Computed values

| compound | symmetry | system | lab value | method | remark | result |
|---|---|---|---|---|---|---|
| Ga3PAsSb | P3m1 | - | - | DFT-LDA | - | formation enthalpy -0.23 eV per atom |
| SrCeH6 | R-3m | +3.38% shear strain between [0001] and [1-100] | - | DFT (PBEsol) | - | average distance from each atom to its closest neighbor 2.118 Å; shortest Ce–X distance (X in the first shell) 2.242 Å; maximum first-shell Ce–neighbour separation r_max 2.469 Å |
| In2AlSb3 | I-4m2 | - | - | HSE06@PBE | - | theoretical minimum direct energy gap 0.835 eV |
| HfSnS2Se2 | Pm | (100) biaxial strain, ε = +1.6% | - | PBE+D3(BJ) | - | a-axis length 5.823 Å; lattice parameter b 3.727 Å; unit-cell parameter c 6.647 Å; volumetric mass density 5.978 g/cm3; average distance from each atom to its closest neighbor 2.597 Å; shortest S–X distance (X in the first shell) 2.521 Å |
| Nb2CN | P3m1 | ε_[1-100] = -2%, uniaxial | - | PET-OMat-S (machine-learned potential) | - | cell volume per atom 13.9 Å^3/atom |
| cubic boron nitride | - | - | density 3480 kg/m³ (cubic (β)), a = 3.61 Å (zincblende, 300 K) | DFT (PBEsol) | - | volumetric mass density 3.510 g/cm3; average distance from each atom to its closest neighbor 1.562 Å; a-axis length 3.608 Å; shortest B nearest-neighbor distance 1.562 Å |
| CoNi3Ge2Si2 | Pm | - | - | MACE-MPA-0 (machine-learned potential) | - | cell volume per atom 12.7 Å^3/atom |
| Hg2Zn6S7Se | P3m1 | - | - | Stillinger-Weber (force field) | without LO-TO splitting | highest optical phonon frequency at Γ 458 1/cm |
| CrN | I4/mmm | at 10 GPa | CrN (NaCl type) at ambient pressure: ordered moment 2.4 μB (for Cr, low temperature, neutron diffraction) | DFT (PBE) | - | highest spin magnetic moment among all atomic sites 2.078 μ_B |
| Al (aluminum) | - | - | bulk modulus 75 GPa (293 K) | DFT (r2SCAN) | - | bulk modulus K 93 GPa |
| MnPtNi2 | P2/m | - | - | DFT (PBE) | - | mean distance between the manganese site and the 12 closest atoms 2.635 Å |
| Bi2Te | Cmce | under an applied pressure of 6 GPa | - | DFT (PBEsol) | doubtful: the average over energy may be far from the value at the Fermi level itself, and can even change the other way | mean density of states in a window of roughly ±0.4 eV centred on E_F 0.455 states/eV per atom |
| HfGeO4 | Cmmm | +1.5% biaxial strain in the (001) plane | - | HSE06@PBE | - | theoretical bandgap 3.49 eV |
| WZrS3Se | P3m1 | under an applied pressure of 2 GPa | - | PW91 | - | theoretical bandgap 0.00 eV |
| ScNi5 | P6/mmm | - | - | DFT (PBEsol) | - | magnetic moment 0.25 μB/atom |
| AgYO2 | P63/mmc | - | - | HSEsol | - | theoretical bandgap 3.94 eV |
| CoMo3 | Immm | - | - | SevenNet-l3i5 (machine-learned potential) | not the ground state; without LO-TO splitting | highest optical phonon frequency at Γ 222 1/cm |
| GeSn2N4 | I-42d | - | - | DFT (PBEsol) | doubtful: it includes the strain energy of another functional's geometry | formation enthalpy 0.09 eV per atom |
| LiScO2 (lithium scandate) | I41/amd | - | - | MACE-MPA-0+D3(BJ) (machine-learned potential) | - | formation enthalpy -3.24 eV per atom |
| Pt2PdNiSi4 | Pm | under biaxial strain of -1.5% in the (010) plane, other dimensions fixed | - | PET-OMat-S (machine-learned potential) | - | strain-induced change in total energy 7.344 meV atom⁻¹; average in-plane normal stress (+ tensile, − compressive) -5.651 GPa |
| Bi3Te2S | P-3m1 | - | - | PBE+D3(BJ) | - | second-order elastic constant C44 32.12 GPa |
| HfZr3Cr2N6 | P-3m1 | constrained to the HfZr3Mo2N6 lattice | - | DFT (PBE) | doubtful | mean density of states in a window of roughly ±0.4 eV centred on E_F 0.785 states/eV per atom |
| SnPtS4 | C2/m | +3% biaxial strain in the (001) plane, other dimensions held | - | DFT-LDA | - | theoretical bandgap 0.51 eV |
| Ca3GeS | Pm-3m | - | - | PET-OMAD-S (machine-learned potential) | - | Hill-averaged shear modulus G_H 27.51 GPa; polycrystalline Young's modulus (Hill) 66.92 GPa; second-order elastic constant C11 112.0 GPa; second-order elastic constant C12 2.93 GPa; second-order elastic constant C44 16.74 GPa |
| Fe2PtNi | Pmmm | +1.2% uniaxial strain along [010] | - | DFT-LDA | - | magnetic moment 1.56 μB/atom |
| Sr2TiVO6 | P4/mmm | shear strain of +0.75% between the [100] and [001] directions | - | DFT (PBEsol) | - | mean density of states in a window of roughly ±0.2 eV centred on E_F 0.257 states/eV per atom; spin polarisation in the vicinity of the Fermi level 34.98 %; highest spin magnetic moment among all atomic sites 0.500 μ_B; strain-induced change in total energy 0.233 meV atom⁻¹; τ 0.866 GPa |
| InScAs4N6 | P3m1 | - | - | MACE-MPA-0 (machine-learned potential) | - | lowest zone-center optical phonon frequency (negative if imaginary) -237.5 1/cm |
| hexagonal close-packed yttrium | - | - | - | DFT (PBEsol) | without LO-TO splitting | highest optical phonon frequency at Γ 153 1/cm |
| Ag2Sb2S3Te3 | Cm | - | - | DFT (PBE) | doubtful | mean density of states in a window of roughly ±0.2 eV centred on E_F 0.212 states/eV per atom |
| Mo3ReS8 | Imm2 | ε_[100] = -1.2%, uniaxial | - | GFN1-xTB (tight binding) | doubtful: it relaxed to a cell whose proportions differ from the given one's by over 8% | mean density of states in a window of roughly ±0.4 eV centred on E_F 0.234 states/eV per atom; strain-induced change in total energy 0.846 meV atom⁻¹; tension-positive uniaxial stress -1.303 GPa |
| LuLa4Sc3Si4 | C2/m | +0.5% uniaxial strain along [001] | - | PET-OMAD-S (machine-learned potential) | - | cell volume per atom 24.7 Å^3/atom |
| Sn2BiTaO6 | Pmm2 | - | - | HSE06@PBE | - | theoretical bandgap 2.58 eV |